r2SCAN predicts that LiOs2Be7Si2 (#160) has a resistivity at 300 K of a square wire 8 nm wide in r2SCAN of 43.5 μΩ cm.
r2SCAN gives IrAsS (#29) (carriers: electrons, per-atom: 0.1) a superconducting temperature with 0.1 electrons per atom in r2SCAN of 2.4 K, a superconducting temperature by anisotropic theory with 0.1 electrons per atom in r2SCAN of 3.3 K, an electron-phonon coupling λ with 0.1 electrons per atom in r2SCAN of 0.48 and a logarithmic mean energy of the phonons that couple with 0.1 electrons per atom in r2SCAN of 22.9 meV.
r2SCAN gives CuGaAl (#99) a share of sunlight that a flat surface absorbs of 32 %, a plasmonic quality −ε1/ε2 at 250 nm of 1.30, a reflectance at 250 nm of 67 %, a transmittance of daylight through a film 10 nm thick of 9 %, a contrast of the reflectance between polarisations at 250 nm of 5 points and a ratio of the second-greatest to the greatest of the three principal plasma energies of 1.
r2SCAN gives BaAgAuSb2 (P4/nmm) a volume of 27.1 Å³ per atom.
r²SCAN+rVV10 predicts that Na2PdCl6 (#148) has a density of 2.95 g/cm³, an energy above competing phases of 21 meV/atom and a cohesive energy of 2.92 eV/atom.
r²SCAN+rVV10 gives Ca(SCN)2 (#71) a net moment of 0.00 μB per atom.
a calculation of effective masses (r²SCAN on HSE06's structure, without spin-orbit coupling) predicts that CdSbAsO6 (#149) has a hole mass in the lightest direction of 2.65 mₑ, a hole mass in the heaviest direction of 7.83 mₑ, a holes' distance to the next band at their edge of 0.19 eV, an electrons' least distance to the next band, among the states near their edge of 3.66 eV and a holes' least distance to the next band, among the states near their edge of 0.01 eV.
PBE predicts that RbSn(CO3)F (P3m1) has an energy of formation of -1.76 eV per atom.
r²SCAN, of the electrons alone, at long wavelengths predicts that Li8SnO6 (#148) has a birefringence of 0.020 and a refractive index of 1.749.
r²SCAN, from the Fermi surface gives LaFeGe3 (#107) a mean plasma frequency of 3.31 eV.
HSE06 gives BaSnBrCl3 (#11) a calculated least direct gap of 4.21 eV.
at 0 K, r²SCAN gives Na3LuSb2F12 (Pc) a largest clamped Pockels coefficient r of 4.14 pm/V, a largest clamped n³r over the permittivity along the field of 1.00 pm/V and a clamped n³r in the best direction of 17.1 pm/V.
r2SCAN predicts that HfNi4Sn (F-43m) has an energy of formation of -0.36 eV per atom.
r2SCAN predicts that KCuTe (#194) has an electronic permittivity by r2SCAN of 6.53.
DD-RSH-CAM with spin-orbit coupling predicts that Na4BaAs2 (#166) has a calculated band gap of 1.44 eV.
PBE predicts that Au2HgTl2Bi (Fmm2) has a volume of 25.8 Å³ per atom.
r2SCAN predicts that FeOs (#221) has a net moment of 0.00 μB per atom.
r²SCAN+rVV10 gives CsBeNbO4 (F-43m) a density of 3.88 g/cm³, an energy above competing phases of 55 meV/atom and a cohesive energy of 6.05 eV/atom.
r2SCAN gives TiH (P63/mmc) a density of 4.38 g/cm³, a cohesive energy of 3.82 eV/atom and a states at Fermi level of 0.842 per eV per atom.
r²SCAN+rVV10 gives K2TiO3 (Cmcm) a net moment of 0.00 μB per atom.
r2SCAN gives LiSbSe2 (#8) a volume of 24.4 Å³ per atom.
HSE06 gives Rb2Po2O5 (#14) a calculated band gap of 2.07 eV.
PBEsol predicts that KNi2As2 (#139) has a net moment of 0.00 μB per atom.
r²SCAN+rVV10 predicts that Cs2HfOSe2 (#63) has a net moment of 0.00 μB per atom.